Simulation summary

Compound, Functional, Remark, "Log10 of an upper bound on the rate constant in cm³ molecule⁻¹ s⁻¹ (100 °C, high-pressure limit)", "Log10 of an upper bound on the rate constant in cm³ molecule⁻¹ s⁻¹ (200 °C, high-pressure limit)", "Log10 of an upper bound on the rate constant in cm³ molecule⁻¹ s⁻¹ (300 °C, high-pressure limit)", "Log10 of an upper bound on the rate constant in cm³ molecule⁻¹ s⁻¹ (400 °C, high-pressure limit)"
formation of Mo(SiClF2)Cl4 from MoCl5 and SiF2 via gas-phase insertion, collision theory for hard spheres 5 Å across, "not checked against measurements; no saddle was found, and the real rate may be far lower; may be far slower at low pressure", -9.5, -9.5, -9.4, -9.4
vapor-phase ligand redistribution TiBr4 + Al(N(CH3)2)3 → Ti(N(CH3)2)Br3 + Al(N(CH3)2)2Br, collision theory for hard spheres 5 Å across, "not checked against measurements; no saddle was found, and the real rate may be far lower", -9.7, -9.6, -9.6, -9.6